Calculated properties

Task: estimate the HSE06 result for CdGeBr6 in R-3.
Answer: calculated smallest direct gap 1.614 eV

Q: What does HSE06 give for Pb2TeBr2 in R-3m?
A: The calculated band gap is 2.24 eV.